Cu₂AlBS₄(110) surface (space group I4̄), CuBS₂-terminated, with S beneath and, on the other side, S-terminated, with CuAl beneath / DFT-r2SCAN / average surface formation energy: 0.52 J m-2 / E_CBM − ESS (lowest unoccupied surface state): 0.65 eV / average isotropic surface stress (positive = tensile): 0.7 N/m
Mn5Si (space group Cmmm), (001) surface, ending in 3 Mn over Mn2Si and, on the other side, ending in Mn2Si over 3 Mn / DFT-r2SCAN / average surface formation energy: 1.67 J m-2 / average isotropic surface stress (positive = tensile): 0.6 N/m
MoAl5 (space group P321), (10-11) surface, ending in 3 Al (out of 7 Al) over 2 Al and, on the other side, ending in 4 Al (out of 7 Al) over 2 Al / DFT-r2SCAN / average surface formation energy: 1.68 J m-2 / average isotropic surface stress (positive = tensile): 0.9 N/m
BaTiSe3 (space group P63/mmc), (10-11) surface, ending in half a plane of Se over Ti and, on the other side, ending in half a plane of Se over BaSe / r²SCAN+rVV10 / average surface formation energy: 0.51 J m-2 / average isotropic surface stress (positive = tensile): 0.8 N/m
La2NiPd3Ga2 (space group P3m1), (0001) surface, ending in Pd over Ga, Pd, La and Pd and, on the other side, ending in La over Ni / DFT-r2SCAN / average surface formation energy: 1.12 J m-2 / average isotropic surface stress (positive = tensile): 0.6 N/m
Ag₃Sb₄F₂₄(100) surface (space group I4̄3d), terminated by 2 F (out of Sb₂F₄), with 2 F, Ag, 2 F, Sb₂F₂ (out of Sb₂F₄) and 4 F beneath and, on the other side, terminated by 2 F (out of Sb₂F₄), with 2 F, 2 F, Sb₂F₂ (out of Sb₂F₄) and 4 F beneath / DFT-r2SCAN (remark: The work function lies outside the usual range, so it may be wrong) / average surface formation energy: 0.19 J m-2 / average isotropic surface stress (positive = tensile): 0.3 N/m
Na2Ti2Sb2O (space group I4/mmm), (101) surface, ending in half a plane of Na over TiO and, on the other side, ending in half a plane of Na over Sb / DFT-r2SCAN / average surface formation energy: 0.79 J m-2 / average isotropic surface stress (positive = tensile): 0.5 N/m
Chevrel-phase BaMo₆S₈(101̄1) surface, Ba-terminated, with S beneath and, on the other side, S-terminated, with Mo beneath / DFT-r2SCAN / average surface formation energy: 0.61 J m-2 / average isotropic surface stress (positive = tensile): 0.1 N/m
Mo₃MnGa₂C₂(101̄0) surface (space group P3m1), terminated by Ga (out of Mo₂Ga), with MoMn (out of MoMnGa) and 2 C beneath and, on the other side, terminated by Ga (out of MoMnGa), with 2 Mo (out of Mo₂Ga) and 2 C beneath / DFT-r2SCAN / average surface formation energy: 1.63 J m-2 / average isotropic surface stress (positive = tensile): 2.0 N/m
Sr3FeRhO7 (space group I4mm), (103) surface, ending in O over Sr and, on the other side, ending in FeO over O / DFT-r2SCAN / average surface formation energy: 1.38 J m-2 / average isotropic surface stress (positive = tensile): -0.7 N/m
HgBeS₂(101) surface (space group I4̄2d), terminated by half a layer of S, with Hg beneath / DFT-r2SCAN / average surface formation energy: 0.61 J m-2 / occupied surface-state energy relative to the VBM: 0.66 eV / average isotropic surface stress (positive = tensile): -0.2 N/m
LuZn₂(101) surface (space group Imma), Lu-terminated, with Lu beneath and, on the other side, terminated by 2 Zn, with 2 Zn beneath / DFT-r2SCAN / average surface formation energy: 1.60 J m-2 / average isotropic surface stress (positive = tensile): 0.2 N/m
TiSn₄O₁₀(012) surface (space group P1̄), terminated by 5 O, with Ti₂Sn₃ beneath and, on the other side, terminated by 5 O, with 5 Sn beneath / DFT-r2SCAN / average surface formation energy: 1.34 J m-2 / average isotropic surface stress (positive = tensile): 1.5 N/m
MgBeSi₂P₄(101) surface (space group I4̄), P-terminated, with Be beneath and, on the other side, Mg-terminated, with P and Si beneath / DFT-r2SCAN / average surface formation energy: 1.16 J m-2 / average isotropic surface stress (positive = tensile): 1.4 N/m